Simulation summary

At the DFT (r2SCAN) level, an Os dopant on an In site (Os$_{In}$) in c-indium oxide (on In bonded to 6 O at 2.19 Å on average, magnetization 2 μB per cell at charge +3 and 3 μB per cell at charge +2, not the lowest-energy form at charge +2) (remark: the host also self-traps holes; such energies were too low in their lab check) shows a vertical absorption energy for exciting a valence band electron to the defect at charge +3 of 1.40 eV.
At the DFT (r2SCAN) level, the W-H pair (W$_{Hf}$–H$_{i}$) in HZO (Pc, #7) (total magnetization (μB): 2 for q = -1, 1 for q = -2, metastable minimum for q = -2) (remark: such energies were too low in their lab check) shows a vertical optical transition energy for electron ionization at q = -2 of 1.68 eV.
At the hybrid DFT (HSE06) level, C on Si's site next to interstitial F in diamond cubic Si (Fd-3m) (net spin 0 μB at charge +1 and 1 μB at charge 0) (remark: one charge is never the lowest (negative U); such energies were too low in their lab check) shows a vertical optical transition energy for electron ionization at q = 0 of 0.34 eV and an E$_{em}$ for hole capture at q = 0 (vertical, if radiative) of 0.80 eV.